The Cu_Cr defect in CrInPt6 in P4/mmm, no. 123 (1 in 4) was studied in BEEF-vdW, where its DOS within ~0.4 eV of EF equals 0.924 states/eV per atom, its spin polarisation in the vicinity of the Fermi level equals 29.08 % and its largest atomic spin magnetic moment equals 2.628 μ_B. The V_Sr^{0} defect (6-fold site) in Cu3MgSr3 in P2_1/m, no. 11 (28-atom cell) was studied in r²SCAN+rVV10, where its DOS within ~0.4 eV of EF equals 0.550 states/eV per atom. Within DFT-PBEsol, the C_i^{0} defect in BFeIr in Fdd2, no. 43 (24-atom cell) is found to have a DOS within ~0.4 eV of EF of 0.609 states/eV per atom, a spin polarisation in the vicinity of the Fermi level of -29.59 %, a total spin moment ms of the cell of 16.35 μ_B and a largest atomic spin magnetic moment of 2.344 μ_B. Within hybrid DFT (HSE06), the V_Ga^{0} defect (next to 1 N) in Ga3N2P in P3m1, no. 156 (24-atom cell) is found to have a DOS within ~0.4 eV of EF of 0.132 states/eV per atom. AuS2Sb2 in P-1, no. 2 was studied in BEEF-vdW, where its DOS within ~0.4 eV of EF equals 0.235 states/eV per atom. The B_i^{0} defect in CrPd9Ta2 in P4/mmm, no. 123 (24-atom cell) was studied in vdW-DF2, where its DOS within ~0.4 eV of EF equals 0.759 states/eV per atom, its spin polarisation in the vicinity of the Fermi level equals 8.57 %, its total spin moment ms of the cell equals 8.229 μ_B and its largest atomic spin magnetic moment equals 3.275 μ_B. Within SOGGA, Bi substituting for Cu (site 1 of 2) in BaCu3O4 in Cmmm (16.7% Bi) is found to have a DOS within ~0.4 eV of EF of 0.308 states/eV per atom, a spin polarisation in the vicinity of the Fermi level of -15.40 %, a total spin moment ms of the cell of 1.732 μ_B and a largest atomic spin magnetic moment of 0.323 μ_B. LaPd4Zn in Cmmm was studied in r²SCAN+SOC, where its DOS within ~0.4 eV of EF equals 0.349 states/eV per atom. The V_Te^{0} defect in SnTe2 in P-3m1, no. 164 (27-atom cell) was studied in hybrid DFT (HSE06) (remark: doubtful), where its DOS within ~0.4 eV of EF equals 0.475 states/eV per atom. CoFe2Ge in F-43m, no. 216 was studied in vdW-DF2, where its DOS within ~0.4 eV of EF equals 0.663 states/eV per atom, its spin polarisation in the vicinity of the Fermi level equals -3.67 % and its largest atomic spin magnetic moment equals 2.585 μ_B. The Mg_Ag^{0} defect (8-fold site) in Ag4AlMg3 in R-3m, no. 166 (32-atom cell) was studied in rev-vdW-DF2, where its DOS within ~0.4 eV of EF equals 0.248 states/eV per atom. The Co_Ru defect in Cu2RuTa in I4/mmm, no. 139 (1 in 9) was studied in hybrid DFT (HSE06), where its DOS within ~0.4 eV of EF equals 0.284 states/eV per atom. The Cu_Cr defect in CrO2Sn in P6_3/mmc, no. 194 (1 in 8) was studied in vdW-DF2 (remark: doubtful: the run may have ended in a false, metastable or unconverged electronic or spin state), where its DOS within ~0.4 eV of EF equals 0.278 states/eV per atom, its spin polarisation in the vicinity of the Fermi level equals 48.26 % and its total spin moment ms of the cell equals 19.83 μ_B. Fe substituting for Co in C15 TiCo2 in Fd-3m (1 in 16) was studied in DFT-PBEsol, where its DOS within ~0.4 eV of EF equals 1.386 states/eV per atom, its spin polarisation in the vicinity of the Fermi level equals -3.11 % and its largest atomic spin magnetic moment equals 0.896 μ_B. Within DFT (r2SCAN), the Ca_Y defect (next to 12 Si) in RhSi3Y2 in P6_3/mmc, no. 194 (1 in 8) is found to have a DOS within ~0.4 eV of EF of 0.307 states/eV per atom. Within AM05, the Hf_Rh defect in RhSn2 in I4/mcm, no. 140 (1 in 8) is found to have a DOS within ~0.4 eV of EF of 0.421 states/eV per atom. Heusler GaNi2V was studied in r²SCAN+SOC, where its DOS within ~0.4 eV of EF equals 0.871 states/eV per atom. Within DFT-PBEsol, Al3CoHfNi2Zr2 in Amm2, no. 38 is found to have a DOS within ~0.4 eV of EF of 0.689 states/eV per atom, a maximum phonon frequency at Γ (simulation cell) of 339.1 1/cm and a ΔH_mix relative to Zr3CoNi2Al3 (P-62m) and Hf3CoNi2Al3 (P-62m) of 0.090 meV atom⁻¹. The Mn_W defect (next to 3 Mo, 4 Ta and 7 W) in MoTa2W4 in R-3m, no. 166 (1 in 16) was studied in r²SCAN+rVV10, where its DOS within ~0.4 eV of EF equals 0.393 states/eV per atom. The Te_Se defect (next to 4 Sr and 2 Y) in Se5Sr4Y in I4/m, no. 87 (1 in 15) was studied in MS-PBEl, where its DOS within ~0.4 eV of EF equals 0.268 states/eV per atom. Within HSE12, the V_Hf^{0} defect (site 1 of 4) in Hf4S9TeZr in P3m1, no. 156 (45-atom cell) is found to have a DOS within ~0.4 eV of EF of 0.034 states/eV per atom. Within r²SCAN+SOC, the Ir_Mo defect in CGa2Mo2 in P6_3/mmc, no. 194 (1 in 16) is found to have a DOS within ~0.4 eV of EF of 0.390 states/eV per atom. The W_Ta defect (14-fold site) in Cu2Ta3 in I4/mmm, no. 139 (6.67% W) was studied in DFT-PBEsol, where its DOS within ~0.4 eV of EF equals 0.535 states/eV per atom. The V_Pd^{0} defect (12-fold site) in CrPPd5 in P4/mmm, no. 123 (28-atom cell) was studied in DFT (LDA), where its DOS within ~0.4 eV of EF equals 0.717 states/eV per atom, its spin polarisation in the vicinity of the Fermi level equals 66.54 %, its total spin moment ms of the cell equals 13.69 μ_B and its largest atomic spin magnetic moment equals 3.324 μ_B.